interstitial H in amorphous In-Si oxide (In:Si = 14:1), charge +1, as a hydroxyl whose O is bonded to In at 2.12 Å, In at 2.31 Å, In at 2.36 Å, with the next O 1.66 Å from H
functional: r2SCAN meta-GGA
remark: a learned potential made the glass; this method's wavenumbers just missed their lab check
harmonic O-H stretch wavenumber: 3073 cm-1
O-H bond length: 0.998 Å
Bader charge of H: 0.62 e

interstitial H in amorphous Sn-Zn oxide (Sn:Zn = 1:1), charge -1, as a hydroxyl whose O is bonded to Zn at 2.02 Å, Sn at 2.16 Å, Zn at 2.33 Å, with the next O 1.73 Å from H
functional: r2SCAN meta-GGA
remark: a learned potential made the glass; this method's wavenumbers just missed their lab check
harmonic O-H stretch wavenumber: 3285 cm-1
O-H bond length: 0.986 Å
Bader charge of H: 0.63 e